Simulation summary

Crystal, Case, Method, Remark, "TS energy shift, covered minus clean surface, gas-referenced [eV]"
reaction H2* → 2 H* on Ru(0001) precovered with 1.9 dmbd per nm², "1.59 nm² cell, dmbd: 2,3-dimethylbutadiene", rev-vdW-DF2, this method missed its lab check on clean surfaces' barriers; the clean surface's cell may differ in width, 0.02
splitting of surface-bound Mo(N(CH3)2)4 into the adsorbates Mo(CH3NCH2)(N(CH3)2)3 and H on the (110) face of molybdenum carrying 14.3 preadsorbed silicon atoms per nm², cell cross-section 1.75 nm^2, rev-vdW-DF2, this method missed its lab check on clean surfaces' barriers; it binds differently on the clean surface; the clean surface's cell may differ in width, 2.88